Calculated properties

[transition-state theory on RPBE//r2SCAN+rVV10] β-Si₃N₄(0001) with surface Si-H and NH densities of 6.0 and 6.0 nm⁻², etch step (*N)2(*NH)SiH + HF(g) + H2O(g) → (*N)(*NH)SiHF + *NH + H2O(g) (HF breaking the Si-N back bond (to *N), with H2O as the proton's relay), in-plane cell area of 1.50 nm² (remark: r2SCAN+rVV10 missed its lab check on barriers): log₁₀ of the surface reaction rate constant k (s⁻¹) from the adsorbed state at 25 °C = -3.7
[transition-state theory on ωB97M-V//r2SCAN+rVV10] α-cristobalite SiO2(101) with 4.9 single silanols per nm², reaction O-Cu(hfac)* + H2 → O-CuH* + Hhfac (co-reactant's ligand exchange; following O-H* + Cu(hfac)2 → O-Cu(hfac)* + Hhfac; the grafted Cu is bonded to one O of the surface), 1.63 nm² cell (remark: r2SCAN+rVV10 missed its lab check on barriers; the products lie above the transition state): log10 k (s⁻¹) for barrier crossing from the adsorbed state, 300 °C = -0.1, log10 k (s⁻¹) for barrier crossing from the adsorbed state, 400 °C = 1.5